r2SCAN gives tetragonal LaAu$_{2}$Zn$_{2}$ [#139] an enthalpy of formation of -0.62 eV atom⁻¹.

PBEsol predicts that orthorhombic In$_{2}$SnSe [#38] has an enthalpy of formation of -0.13 eV atom⁻¹.